Simulation summary

compound, symmetry, case, functional, result
Au2ScGaSe4, P-3m1, -, r2SCAN+D3(BJ), θD from elastic constants 170.4 K
HfSnSi2O8, Pm, +1% biaxial strain in the (001) plane, DFT-PBEsol, electron band mass 0.44 m₀